Computed values

tetragonal Co8Al intermetallic (I4/mmm)
functional: r2SCAN
density of states within about 0.2 eV of the Fermi energy: 0.605 states/eV per atom
spin polarization around the Fermi energy: -53.01 %
largest local spin magnetic moment μ_spin: 1.834 Bohr magnetons

trigonal magnesium cadmium zinc oxide (Mg2CdZn5O8) (P3m1), neutral Cd antisite on the Mg site (site 2 of 2), 48-atom supercell, elemental reference states
functional: PBEsol
formation energy: 3.4 eV

orthorhombic zirconium indium nitride (Zr2InN) (Cmcm), (001) slab, 9.2 Å slab
functional: r2SCAN
γ_surf: 1.3 J/m²

tetragonal europium iron silicide (EuFe2Si2) (I4/mmm), Ba-on-Eu substitution, substituted fraction x = 1/5
functional: PET-OMat-S (machine-learned potential)
ΔE_sub: 1.7 eV